Simulation summary

compound & theory & remark & result \\
\hline
amorphous SiO2/largely crystalline HfO2 with an oxide layer of 75% Yb and 25% Ba & r2SCAN with HSE06's opening & a learned potential made the glass; 4f levels left out & calculated band gap of the slab 4.801 eV \\
MgAl$_{2}$O$_{4}$(100) [Fd$\bar{3}$m]/SrTiN$_{2}$(001) [P4/nmm] heterojunction & r2SCAN+rVV10 with HSE06 band edges & - & valence band offset ΔE$_{v}$ (positive if lower in the substrate) -3.22 eV; conduction band offset ΔE$_{c}$ (positive if lower in the substrate) 2.13 eV \\
SrN$_{2}$O$_{6}$(100) [Pa$\bar{3}$]/GeS(001) [Pnma] heterojunction & r2SCAN+rVV10 with HSE06 band edges & - & valence band offset ΔE$_{v}$ (positive if lower in the substrate) -4.12 eV; conduction band offset ΔE$_{c}$ (positive if lower in the substrate) -0.02 eV \\
Fm-3m Th(100) on P42/nmc HfO2(001) & r2SCAN+rVV10 & - & shortest distance across the interface 2.49 Å; interfacial dipole energy -0.63 eV \\
Al$_{0.6}$Ta$_{0.4}$O$_{1.63}$N$_{0.18}$/single-layer MoTe$_{2}$ gate stack & r²SCAN & a learned potential made the glass; this method failed its lab check & volumetric mass density of the gate dielectric 5.256 g/cm3; high-frequency dielectric constant of the insulator 3.451 \\
crystalline Pt on amorphous Al2O3 & r²SCAN & a learned potential made the glass; this method failed its lab check & effective workfunction Φ$_{eff}$ 5.896 eV \\
Ir(100) [Fm$\bar{3}$m]/TiTe$_{2}$(0001) [P$\bar{3}$m1] junction & r2SCAN+rVV10 & - & W$_{sep}$ 1.90 J/m2; shortest distance across the interface 2.57 Å; work function difference (film minus the substrate) 0.72 eV \\
Ru$_{7}$B$_{3}$(0001) [P6$_{3}$mc]/NaTmS$_{2}$(0001) [R$\bar{3}$m] junction & r2SCAN+rVV10 & - & shortest distance across the interface 2.55 Å; interfacial dipole energy 3.49 eV \\
CdS(110) [F$\bar{4}$3m]/CuGaS$_{2}$(110) [I$\bar{4}$2d] junction & r2SCAN+rVV10 & - & W$_{sep}$ 0.52 J/m2; shortest distance across the interface 2.36 Å; interfacial dipole energy -0.21 eV \\
BP(110) covered by NiSi$_{2}$ & r²SCAN & - & interface energy per unit area 1.43 J/m2 \\
Im-3m W(111) on Fdd2 Sr3As4(010) & r2SCAN+rVV10 with HSE06 band edges & this method failed a lab check: a barrier's change between two metals on one substrate & electron injection barrier 0.49 eV; hole injection barrier 0.64 eV \\
I-42d ZnSnP2(101) on I-42d ZnSnAs2(101), fit 3 & r2SCAN+rVV10 & - & W$_{sep}$ 1.71 J/m2; minimum film–substrate interatomic distance 2.37 Å; dipole at the interface 0.11 eV \\
bilayer of TaTe$_{2}$ & r2SCAN+rVV10 & - & normal stiffness per unit area 70.0 GPa/nm; tangential interface stiffness (K$_{t}$) 28.3 GPa/nm; z$_{min}$(upper-layer nuclei) − z$_{max}$(lower-layer nuclei) 2.795 Å \\
FeNi$_{3}$(110) [Pm$\bar{3}$m] deposited on HfO$_{2}$(10$\bar{1}$) [P2$_{1}$/c] & r2SCAN+rVV10 with HSE06 band edges & this method failed a lab check: a barrier's change between two metals on one substrate & electron injection barrier 2.23 eV; hole injection barrier 3.44 eV \\
NbZr/Al$_{2}$O$_{3}$ stack & r2SCAN with HSE06 band edges & a learned potential made the glass; doubtful & hole injection barrier 4.582 eV \\
O-terminated diamond(110) covered by CuS$_{2}$ & r²SCAN & - & interface energy per unit area 2.43 J/m2 \\